Al_Cu substitutional defect at the Σ5(210)[001] STGB in fcc Cu, one Al atom per 0.14 nm² of boundary, pulled along its normal at 0 K with the lateral lattice held, 30-site bicrystal 3.6 Å across at its narrowest with boundaries 12 Å apart by GGA-PBEsol (remark: not checked against measurements; usually a few % past an instability) => ideal tensile strength σ_max (peak normal stress) 20.1 GPa
BeSe in F-43m, in tension along [110], other stresses relaxed by r²SCAN (remark: this method missed its lab check) => ideal tensile strength (first maximum of the true stress) 15.5 GPa, σ_ideal/E 0.109
Si in P63/mmc, #194, hexagonal-diamond structure, in tension along [10-10], other stresses relaxed by RPBE (remark: the same calculation in r2SCAN missed its lab check) => ideal tensile strength (first maximum of the true stress) 18.8 GPa
the (30-31)[1-210] symmetric tilt grain boundary in hcp Ru, pulled along its normal at 0 K with the lateral lattice held, 60-site bicrystal 2.7 Å across at its narrowest with boundaries 12 Å apart, 450 eV cutoff by GGA-PBEsol (remark: not checked against measurements; a lower structure of the boundary may exist; the cell's two boundaries interact; usually a few % past an instability) => ideal tensile strength σ_max (peak normal stress) 32.9 GPa